Simulation summary

Calculations on a Ga atom (bonded to 4 O; 3.98 Å from the defect) at an O vacancy (charge +2; the missing O was bonded to 1 In and 3 Zn; nearest metals Zn at 1.8 Å, Zn at 2.0 Å, Zn at 2.2 Å, In at 2.4 Å and Ga at 3.5 Å) in non-crystalline In–Ga–Zn oxide with [In]:[Ga]:[Zn] = 1:1:4 with HSE06 on r2SCAN geometries (remark: such values missed their lab check; a learned potential made the glass) yield a ⁷¹Ga QCC (C_Q) of -12.6 MHz.

With HSE06 hybrid DFT, we obtain for a substitutional Pt impurity at the Ga site (Pt_Ga) in beta-Ga2O3 (space group C2/m, #12) (charge 0, spin 1/2, on the Ga site with 6 O at a mean 2.00 Å, about C1 symmetry, nucleus: O with 2 Ga at 1.81 to 1.89 Å and 1 Pt at 2.23 Å, 2.23 Å from the atom with the most spin) a ¹⁷O principal hyperfine coupling constant (smallest in magnitude) of -87.4 MHz, a principal component of A(¹⁷O) with the second-largest magnitude of -87.4 MHz, a ¹⁷O HFC principal value Aii (greatest in magnitude) of -167 MHz and a core contribution to the ¹⁷O Fermi contact term of 21.5 MHz.